{"compound": "Ca3NSb", "space_group": "P63/mmc", "method": "r²SCAN", "remark": "without LO-TO splitting", "highest optical phonon frequency at Γ [1/cm]": 613}
{"compound": "Be3CdS2Se2", "space_group": "R3m, rhombohedral", "method": "GGA-PBEsol", "remark": "without LO-TO splitting", "highest optical phonon frequency at Γ [1/cm]": 613}